{"compound": "the gas-phase reaction [BMeCl2]2 → 2 BMeCl2", "method": "ωB97M-V//PBE0-D3(BJ)", "remark": "not checked against measurements; the dimer is a loose pair", "dissociation enthalpy at 298 K [kJ/mol]": 12.4, "Gibbs energy of reaction at 298 K and 1 bar [kJ/mol]": -29, "Gibbs energy of reaction at 500 K and 1 bar [kJ/mol]": -62, "Gibbs energy of reaction at 700 K and 1 bar [kJ/mol]": -95}